At the HSE06+D3(BJ) level, HfSn3S8 in P3m1 shows a theoretical band gap of 2.02 eV.
At the SCAN+rVV10 level, Sc5AsTe4 in Immm, #71 shows a theoretical band gap of 0.00 eV.
According to DFT-r2SCAN, Sn3Ge3Si2 in R3m, #160 has a theoretical band gap of 0.00 eV.
According to HSEsol, In4SnS4 (indium tin sulfide) in Pa-3, #205 (constrained to the In4SnSe4 lattice) has a theoretical band gap of 1.70 eV.